First-principles data

At the PBEsol + Boltzmann transport with a constant mean free path level, YGa6 in P4/nbm (r2SCAN structure) (remark: the same calculation in r2SCAN missed its lab check; so anisotropic that a polycrystal's value can lie far from the mean) shows a nH(295 K) from the magnitude of the mean Hall coefficient of 2.55 ×10²² cm⁻³ and a Hall mobility at 295 K divided by the mean free path in nm of 0.988 cm²/(V s).

According to HSE06 + Boltzmann transport with a constant mean free path, tetragonal Ba1 Cu8 P4 in I4/m (at the r2SCAN equilibrium geometry) (remark: the same calculation in r2SCAN missed its lab check; so anisotropic that a polycrystal's value can lie far from the mean) has a nH(295 K) from the magnitude of the mean Hall coefficient of 1.44 ×10²² cm⁻³ and a Hall mobility at 295 K divided by the mean free path in nm of 2.00 cm²/(V s).

At the r2SCAN + Boltzmann transport with a constant mean free path level, monoclinic Rh1 Si1 in P21/c (relaxed using the r2SCAN functional, a the shortest axis and c the longest) (remark: this method missed its lab check; the bands' parts of the mean Hall coefficient nearly cancel, so unequal scattering could change even its sign) shows a nH(295 K) from the magnitude of the mean Hall coefficient of 0.679 ×10²² cm⁻³ and a Hall mobility at 295 K divided by the mean free path in nm of 0.941 cm²/(V s).

At the r2SCAN + Boltzmann transport with a constant mean free path level, TiP-type HfAs in P63/mmc (at the r2SCAN equilibrium geometry) (remark: this method missed its lab check) shows a nH(295 K) from the magnitude of the mean Hall coefficient of 0.576 ×10²² cm⁻³ and a Hall mobility at 295 K divided by the mean free path in nm of 3.98 cm²/(V s).

At the HSE06 + Boltzmann transport with a constant mean free path level, orthorhombic Ni2 Sc3 Si3 in Cmcm (relaxed using the r2SCAN functional, a the shortest axis and c the longest) (remark: the same calculation in r2SCAN missed its lab check) shows a nH(295 K) from the magnitude of the mean Hall coefficient of 1.90 ×10²² cm⁻³ and a Hall mobility at 295 K divided by the mean free path in nm of 1.15 cm²/(V s).

At the PBEsol + Boltzmann transport with a constant mean free path level, hexagonal Ag1 Lu1 Sn1 in P-62m (at the r2SCAN equilibrium geometry) (remark: the same calculation in r2SCAN missed its lab check; so anisotropic that a polycrystal's value can lie far from the mean) shows a nH(295 K) from the magnitude of the mean Hall coefficient of 0.689 ×10²² cm⁻³ and a Hall mobility at 295 K divided by the mean free path in nm of 1.40 cm²/(V s).

At the HSE06 + Boltzmann transport with a constant mean free path level, hexagonal Mg3 Pt1 in P63/mmc (at the r2SCAN equilibrium geometry) (remark: the same calculation in r2SCAN missed its lab check) shows a nH(295 K) from the magnitude of the mean Hall coefficient of 51.2 ×10²² cm⁻³ and a Hall mobility at 295 K divided by the mean free path in nm of 0.112 cm²/(V s).

According to HSE06 + Boltzmann transport with a constant mean free path, orthorhombic Lu6 Ni2 Sn1 in Immm (relaxed using the r2SCAN functional, a the shortest axis and c the longest) (remark: the same calculation in r2SCAN missed its lab check) has a nH(295 K) from the magnitude of the mean Hall coefficient of 0.587 ×10²² cm⁻³ and a Hall mobility at 295 K divided by the mean free path in nm of 1.71 cm²/(V s).

At the HSE06 + Boltzmann transport with a constant mean free path level, hexagonal Ge1 Li1 Zn1 in P-6m2 (at the r2SCAN equilibrium geometry) (remark: the same calculation in r2SCAN missed its lab check; so anisotropic that a polycrystal's value can lie far from the mean) shows a nH(295 K) from the magnitude of the mean Hall coefficient of 0.720 ×10²² cm⁻³ and a Hall mobility at 295 K divided by the mean free path in nm of 3.42 cm²/(V s).

According to r2SCAN + Boltzmann transport with a constant mean free path, Ta2N in P-3m1 (r2SCAN structure) (remark: this method missed its lab check) has a nH(295 K) from the magnitude of the mean Hall coefficient of 6.03 ×10²² cm⁻³ and a Hall mobility at 295 K divided by the mean free path in nm of 1.07 cm²/(V s).

At the r2SCAN + Boltzmann transport with a constant mean free path level, orthorhombic Cd2 La1 Pd1 in Cmcm (r2SCAN-optimized geometry with lattice parameters a < c < b) (remark: this method missed its lab check; so anisotropic that a polycrystal's value can lie far from the mean) shows a nH(295 K) from the magnitude of the mean Hall coefficient of 1.74 ×10²² cm⁻³ and a Hall mobility at 295 K divided by the mean free path in nm of 1.61 cm²/(V s).

At the r2SCAN + Boltzmann transport with a constant mean free path level, rhombohedral Au7 Cs4 Sn2 in R-3m (at the r2SCAN equilibrium geometry) (remark: this method missed its lab check) shows a nH(295 K) from the magnitude of the mean Hall coefficient of 0.539 ×10²² cm⁻³ and a Hall mobility at 295 K divided by the mean free path in nm of 2.31 cm²/(V s).

According to PBEsol + Boltzmann transport with a constant mean free path, orthorhombic Ru2 Si1 in Pnma (after r2SCAN structural relaxation, unit cell with b < a < c) (remark: the same calculation in r2SCAN missed its lab check) has a nH(295 K) from the magnitude of the mean Hall coefficient of 6.55 ×10²² cm⁻³ and a Hall mobility at 295 K divided by the mean free path in nm of 0.769 cm²/(V s).

According to LAK + Boltzmann transport with a constant mean free path, rhombohedral Ta6 Zn7 in R-3m (at the r2SCAN equilibrium geometry) (remark: the same calculation in r2SCAN missed its lab check) has a nH(295 K) from the magnitude of the mean Hall coefficient of 0.575 ×10²² cm⁻³ and a Hall mobility at 295 K divided by the mean free path in nm of 3.53 cm²/(V s).

According to LAK + Boltzmann transport with a constant mean free path, L21 Ni2ZnGe (at the r2SCAN equilibrium geometry) (remark: the same calculation in r2SCAN missed its lab check) has a nH(295 K) from the magnitude of the mean Hall coefficient of 11.9 ×10²² cm⁻³ and a Hall mobility at 295 K divided by the mean free path in nm of 0.728 cm²/(V s).

According to r2SCAN + Boltzmann transport with a constant mean free path, rhombohedral Ir3 La1 in R-3m (at the r2SCAN equilibrium geometry) (remark: this method missed its lab check) has a nH(295 K) from the magnitude of the mean Hall coefficient of 3.84 ×10²² cm⁻³ and a Hall mobility at 295 K divided by the mean free path in nm of 0.973 cm²/(V s).

At the LAK + Boltzmann transport with a constant mean free path level, orthorhombic B1 C1 Mo2 in Cmcm (r²SCAN geometry, c < a < b setting) (remark: the same calculation in r2SCAN missed its lab check; the lattice has imaginary phonons at 295 K in one or more functionals; so anisotropic that a polycrystal's value can lie far from the mean) shows a nH(295 K) from the magnitude of the mean Hall coefficient of 3.26 ×10²² cm⁻³ and a Hall mobility at 295 K divided by the mean free path in nm of 1.72 cm²/(V s).

At the r2SCAN + SOC + Boltzmann transport with a constant mean free path level, orthorhombic Ca2 Hg1 in Pnma (after r2SCAN structural relaxation, unit cell with b < a < c) (remark: the same calculation in r2SCAN missed its lab check; so anisotropic that a polycrystal's value can lie far from the mean) shows a nH(295 K) from the magnitude of the mean Hall coefficient of 0.434 ×10²² cm⁻³ and a Hall mobility at 295 K divided by the mean free path in nm of 5.25 cm²/(V s).

At the r2SCAN + SOC + Boltzmann transport with a constant mean free path level, hexagonal Nb1 Pb1 S2 in P63/mmc (at the r2SCAN equilibrium geometry) (remark: the same calculation in r2SCAN missed its lab check; so anisotropic that a polycrystal's value can lie far from the mean) shows a nH(295 K) from the magnitude of the mean Hall coefficient of 0.789 ×10²² cm⁻³ and a Hall mobility at 295 K divided by the mean free path in nm of 3.60 cm²/(V s).

According to HSE06 + Boltzmann transport with a constant mean free path, hexagonal Hf5 Ni1 Sn3 in P63/mcm (at the r2SCAN equilibrium geometry) (remark: the same calculation in r2SCAN missed its lab check; so anisotropic that a polycrystal's value can lie far from the mean) has a nH(295 K) from the magnitude of the mean Hall coefficient of 7.10 ×10²² cm⁻³ and a Hall mobility at 295 K divided by the mean free path in nm of 0.483 cm²/(V s).

At the r2SCAN + SOC + Boltzmann transport with a constant mean free path level, orthorhombic Ga9 Lu3 Pd2 in Immm (relaxed using the r2SCAN functional, a the shortest axis and c the longest) (remark: the same calculation in r2SCAN missed its lab check) shows a nH(295 K) from the magnitude of the mean Hall coefficient of 4.31 ×10²² cm⁻³ and a Hall mobility at 295 K divided by the mean free path in nm of 0.402 cm²/(V s).

At the r2SCAN + SOC + Boltzmann transport with a constant mean free path level, tetragonal Ge2 Ni2 Sr1 in I4/mmm (at the r2SCAN equilibrium geometry) (remark: the same calculation in r2SCAN missed its lab check) shows a nH(295 K) from the magnitude of the mean Hall coefficient of 24.1 ×10²² cm⁻³ and a Hall mobility at 295 K divided by the mean free path in nm of 0.244 cm²/(V s).

At the LAK + Boltzmann transport with a constant mean free path level, hexagonal Nb1 S1 in P-6m2 (at the r2SCAN equilibrium geometry) (remark: the same calculation in r2SCAN missed its lab check) shows a nH(295 K) from the magnitude of the mean Hall coefficient of 6.29 ×10²² cm⁻³ and a Hall mobility at 295 K divided by the mean free path in nm of 1.21 cm²/(V s).

At the r2SCAN + SOC + Boltzmann transport with a constant mean free path level, monoclinic La5 Ru2 in C2/c (crystal structure from r²SCAN, cell edges b, c, a in order of increasing length) (remark: the same calculation in r2SCAN missed its lab check) shows a nH(295 K) from the magnitude of the mean Hall coefficient of 61.8 ×10²² cm⁻³ and a Hall mobility at 295 K divided by the mean free path in nm of 0.0324 cm²/(V s).